crystal; case; theory; remark; result
a-Ga-Zn-O (cation ratio Ga:Zn = 1:5); Zn atom (bonded to 4 O at 1.89 to 2.05 Å), defect-free, quenched sample 3; LAK on r2SCAN geometries; "such values missed their lab check; a learned potential made the glass"; ⁶⁷Zn quadrupolar coupling constant C_Q -16.4 MHz
a-Ga-Zn-O (cation ratio Ga:Zn = 2:1); "Zn atom (with a share of the trapped electrons; neighbours O at 2.02 and 2.14 Å; H at 1.75 Å; nearest metal Ga at 2.42 Å; 1.16 Å from the defect) at an O vacancy with one H 2.3 Å away (charge -1; as H on metal; the missing O was bonded to 2 Ga and 1 Zn; the metals nearest to the vacant site are Zn at 1.2 Å, Ga at 1.7 Å, Ga at 2.5 Å, Ga at 3.0 Å and Ga at 3.1 Å)"; LAK on r2SCAN geometries; "such values missed their lab check; a learned potential made the glass; metals trap two of the electrons"; "⁶⁷Zn quadrupolar coupling constant C_Q 20.1 MHz; electric field gradient asymmetry parameter 0.88"
a-In-Zn-O (cation ratio In:Zn = 1:5); "Zn atom (bonded to 4 O; 3.81 Å from the defect) at interstitial H (charge -1; as H on metal; nearest metals Zn at 1.7 Å, Zn at 1.8 Å, Zn at 2.2 Å, Zn at 2.7 Å and Zn at 2.7 Å)"; LAK on r2SCAN geometries; "such values missed their lab check; a learned potential made the glass; usually not the lowest form at this charge"; ⁶⁷Zn quadrupolar coupling constant C_Q 17.7 MHz
a-Ga-Zn-O (cation ratio Ga:Zn = 1:2); "Zn atom (bonded to 4 O; 3.90 Å from the defect) at an O vacancy holding one H (charge +1; as H on metal; the missing O was bonded to 1 Ga and 3 Zn; nearest metals Ga at 1.9 Å, Zn at 2.0 Å, Zn at 2.5 Å, Zn at 2.6 Å and Zn at 3.5 Å)"; LAK on r2SCAN geometries; "such values missed their lab check; a learned potential made the glass"; ⁶⁷Zn quadrupolar coupling constant C_Q 23.4 MHz
a-In-Zn-O (cation ratio In:Zn = 1:3); "Zn atom (bonded to 4 O; 2.75 Å from the defect) at an O vacancy holding one H (charge -1; as H on metal; the missing O was bonded to 3 In and 1 Zn; nearest metals In at 1.6 Å, In at 2.0 Å, Zn at 2.3 Å, In at 2.7 Å and In at 3.6 Å)"; LAK on r2SCAN geometries; "such values missed their lab check; a learned potential made the glass; it may ionize in a larger cell; metals trap two of the electrons, and in HSE06 such forms are almost never as stable as charge +1"; ⁶⁷Zn quadrupolar coupling constant C_Q 32.6 MHz
amorphous In-Ga-Zn oxide (In:Ga:Zn = 1:1:2); Zn atom (bonded to 4 O at 1.90 to 2.20 Å), defect-free, quenched sample 8; r2SCAN with semicore states; "such values missed their lab check; a learned potential made the glass; the sign means little, as η is near 1"; ⁶⁷Zn quadrupolar coupling constant C_Q 29.0 MHz
amorphous mixed oxide of indium, gallium and zinc in the atomic proportions 5:1:6; "Zn atom (bonded to 4 O; 3.08 Å from the defect) at interstitial H (charge -1; as a hydroxyl; nearest metals Ga at 2.4 Å, In at 2.5 Å, Ga at 2.5 Å, Zn at 2.6 Å and Zn at 2.6 Å)"; HSE06 on r2SCAN geometries; "such values missed their lab check; a learned potential made the glass; it may ionize in a larger cell; metals trap two of the electrons, and in HSE06 such forms are almost never as stable as charge +1; includes a lasting rearrangement of the glass; the sign means little, as η is near 1"; ⁶⁷Zn quadrupolar coupling constant C_Q 20.1 MHz
amorphous mixed oxide of indium, gallium and zinc in the atomic proportions 1:3:6; "Zn atom (bonded to 4 O and 1 H; to 4 O without the defect; 1.85 Å from the defect) at an O vacancy holding one H (charge +1; as H on metal; the missing O was bonded to 2 Ga and 2 Zn; nearest metals Zn at 1.8 Å, Ga at 1.9 Å, Ga at 2.4 Å, Zn at 2.4 Å and Ga at 3.5 Å)"; HSE06 on r2SCAN geometries; "such values missed their lab check; a learned potential made the glass"; ⁶⁷Zn quadrupolar coupling constant C_Q -17.2 MHz
amorphous mixed oxide of indium, gallium and zinc in the atomic proportions 2:1:3; "Zn atom (bonded to 4 O; to 5 O without the defect; 2.43 Å from the defect) at interstitial H (charge -1; as a hydroxyl; nearest metals Zn at 2.4 Å, Zn at 2.5 Å, Ga at 2.5 Å, In at 2.8 Å and Ga at 3.0 Å)"; LAK on r2SCAN geometries; "such values missed their lab check; a learned potential made the glass; metals trap two of the electrons, and in HSE06 such forms are almost never as stable as charge +1; includes a lasting rearrangement of the glass"; ⁶⁷Zn quadrupolar coupling constant C_Q -13.9 MHz
a-In-Zn-O (cation ratio In:Zn = 1:2); "Zn atom (bonded to 4 O; 2.53 Å from the defect) at an O vacancy (charge +2; the missing O was bonded to 2 In and 2 Zn; nearest metals In at 2.4 Å, In at 2.4 Å, Zn at 2.5 Å, Zn at 2.5 Å and Zn at 2.8 Å)"; DFT-r2SCAN; "such values missed their lab check; a learned potential made the glass; includes a lasting rearrangement of the glass"; "⁶⁷Zn quadrupolar coupling constant C_Q -13.5 MHz; electric field gradient asymmetry parameter 0.54"
a-Ga-Zn-O (cation ratio Ga:Zn = 1:1); "Zn atom (bonded to 4 O; 3.83 Å from the defect) at interstitial H (charge +1; as a hydroxyl; nearest metals Ga at 2.4 Å, Zn at 2.6 Å, Ga at 2.7 Å, Zn at 2.9 Å and Ga at 3.1 Å)"; HSE06 on r2SCAN geometries; "such values missed their lab check; a learned potential made the glass"; ⁶⁷Zn quadrupolar coupling constant C_Q 26.6 MHz
a-Ga-Zn-O (cation ratio Ga:Zn = 5:1); "Zn atom (neighbours O at 1.93, 1.95 and 1.97 Å; H at 1.64 Å; nearest metal Ga at 2.92 Å; 1.64 Å from the defect) at an O vacancy with one H 2.2 Å away (charge -1; as H on metal; the missing O was bonded to 2 Ga and 1 Zn; the metals nearest to the vacant site are Ga at 1.4 Å, Ga at 1.6 Å, Zn at 2.4 Å, Ga at 2.7 Å and Zn at 3.1 Å)"; LAK on r2SCAN geometries; "such values missed their lab check; a learned potential made the glass; metals trap two of the electrons"; "⁶⁷Zn quadrupolar coupling constant C_Q -13.7 MHz; electric field gradient asymmetry parameter 0.54"
amorphous mixed oxide of indium, gallium and zinc in the atomic proportions 4:2:3; "Zn atom (bonded to 4 O; to 5 O without the defect; 2.73 Å from the defect) at an O vacancy (charge +2; the missing O was bonded to 1 In, 1 Ga and 1 Zn; nearest metals In at 2.3 Å, Zn at 2.7 Å, Zn at 2.7 Å, Ga at 3.2 Å and Ga at 3.4 Å)"; HSE06 on r2SCAN geometries; "such values missed their lab check; a learned potential made the glass; includes a lasting rearrangement of the glass"; ⁶⁷Zn quadrupolar coupling constant C_Q 38.1 MHz
amorphous mixed oxide of indium, gallium and zinc in the atomic proportions 1:2:1; "Zn atom (bonded to 5 O; to 4 O without the defect; 2.57 Å from the defect) at interstitial H (charge -1; as a hydroxyl; nearest metals Zn at 2.3 Å, Zn at 2.4 Å, Zn at 2.6 Å, Ga at 2.8 Å and Ga at 3.5 Å)"; DFT-r2SCAN; "such values missed their lab check; a learned potential made the glass; metals trap two of the electrons, and in HSE06 such forms are almost never as stable as charge +1; includes a lasting rearrangement of the glass"; "⁶⁷Zn quadrupolar coupling constant C_Q -20.3 MHz; electric field gradient asymmetry parameter 0.87"